| compound | symmetry | method | remark | energy of mixing from Ta4GaTe4S4 and Ta4GaSe4S4 in the F-43m structure [meV/atom] |
|---|---|---|---|---|
| Ta4GaTe2Se2S4 | Imm2 | DFT (r2SCAN) | doubtful: the cell and its end members may not have kept one structure | 4.987 |